Simulation summary

wurtzite GaN (space group P63mc), Mg on Ga's site next to Mn on Ga's site, charge -1, Cs symmetry, local vibrational mode: the 4th highest of 4, in a phonon gap | r²SCAN | proportion of the vibrational mode's kinetic energy localised on the magnesium of the defect 0.32 | normalised kinetic energy distribution (KED) weight of the Ga atom contributing more to the mode out of 2 nearby 0.09 | fraction of the mode's kinetic energy on a nearby Ga atom (smaller contribution of 2 such atoms) 0.08 | kinetic energy distribution (KED) fraction for one manganese atom in the vicinity of the defect 0.08 | mode kinetic energy fraction on N at 2.08 Å from the defect's Mg 0.04 | polar angle θ of the displacement relative to c (defect Mg) 56 deg
C-type yttrium sesquioxide, vacancy–N defect pair (V_Y–N_O), charge +4, C1 symmetry, local vibrational mode: the 4th highest of 6 | r²SCAN | proportion of the vibrational mode's kinetic energy localised on the nitrogen of the defect 0.76 | mode kinetic energy fraction on O at 1.27 Å from the defect's N 0.08 | mode kinetic energy fraction on O at 1.26 Å from the defect's N 0.08 | mode kinetic energy fraction on O at 1.24 Å from the defect's N 0.07 | angular deviation from ⟨100⟩ of the motion of the nitrogen atom in the defect 12 deg
monoclinic HfO2 (space group P21/c), N on O's site next to Sn on Hf's site, charge +2, at a 3-fold site of O, C1 symmetry, local vibrational mode: the only one, mainly a stretch of O-N | r²SCAN | proportion of the vibrational mode's kinetic energy localised on the nitrogen of the defect 0.56 | mode kinetic energy fraction on O at 1.40 Å from the defect's N 0.43
ZnO (zinc monoxide), Si–Ag defect pair (Si_Zn–Ag_Zn), charge +1, C1 symmetry, local vibrational mode: the 2nd highest of 5 | r²SCAN | proportion of the vibrational mode's kinetic energy localised on the silicon of the defect 0.43 | mode kinetic energy fraction on O at 1.67 Å from the defect's Si 0.30 | mode kinetic energy fraction on O at 1.66 Å from the defect's Si 0.23 | polar angle θ of the displacement relative to c (defect Si) 90 deg